{"formula": "Mg2La2Sb2C", "sg": "I4/mmm", "xc": "DFT-HSE06", "volume per atom [Å³/atom]": 25.1}
{"formula": "LiNaS4Ta2", "sg": "P-3m1", "xc": "DFT-HSE06", "electron effective mass [mₑ]": 0.49}
{"formula": "NbCo3", "sg": "Fm-3m", "case": "on the lattice of NbCu3", "xc": "PBEsol+SOC", "DOS near E_F (about ±0.2 eV) [states/eV per atom]": 2.466, "highest spin moment of any atom [μ_B]": 1.639, "max. abs. orbital moment on a single atom [μ_B]": 0.177}
{"formula": "CoCu2Ti2", "sg": "P-3m1", "xc": "DFT-PBEsol", "crystallographic density D_x [g/cc]": 7.127, "⟨d_NN⟩ [Å]": 2.533, "cell parameter a [Å]": 2.716, "lattice constant c [Å]": 10.28, "mean distance between the titanium site and the 12 closest atoms [Å]": 2.657}